We ran ωB97M-V//r²SCAN+rVV10 on the reaction O-H* + Ru(EtCp)(NC4H4) → O-Ru(EtCp)* + pyrrole (Ru(EtCp)(NC4H4) = (ethylcyclopentadienyl)(pyrrolyl)ruthenium) on amorphous SiO2 with 4.1 OH per nm² (1.45 nm² cell) (remark: r2SCAN+rVV10 missed its lab check on barriers; a lower path may exist; one patch of a glass that a learned potential made; the slab has a lower form) and found that its activation barrier from the adsorbed state is 1.16 eV and its ΔE_TS (vs. separated reactants) is -0.33 eV. When the aqueous equilibrium [Mn(NH3)3(H2O)3]²⁺ ⇌ [Mn(NH3)3(OH)(H2O)]⁺ + H2O + H⁺ is calculated with ωB97M-V/SMD//B3LYP-D4 with no outer waters and a literature proton hydration energy (remark: this method missed its lab check; the method's mean absolute error on like measurements is 4.1 log units), the pKa value at 25 °C is 10.3 and the standard Gibbs free energy change for the reaction at 25 °C is 58.7 kJ mol⁻¹.